LaTi$_{x}$Sc$_{1-x}$O$_{3}$ (x = 0.375) (space group Pnma), disordered solid solution by r²SCAN+U → avg. NN spacing (Ti–O) 2.06 Å, avg. NN spacing (Sc–O) 2.10 Å
Rb2CuTaSe4 (space group Fddd), Cu vacancy, in the growth that favours it most by r²SCAN+rVV10 with HSE06 band edges (remark: further charges may be stable) → formation energy (E$_{F}$ = E$_{g}$/2) 0.10 eV
(Gd$_{x}$Y$_{1-x}$)$_{2}$Ti$_{2}$O$_{7}$ (x = 0.25) (space group Fd$\bar{3}$m), disordered solid solution by HSE06 hybrid DFT → calculated band gap E$_{g}$ 4.46 eV
Mg3ZnO4 (space group P4/mmm), F on O's site, site 2g at 0 0 0.25, in the growth that favours it most by r²SCAN with HSE06 band edges → formation energy E$_{f}$ of the defect with charge +1 for a Fermi level at the top of the valence band -1.80 eV, formation energy E$_{f}$ of the defect with charge 0 for a Fermi level at the top of the valence band 2.69 eV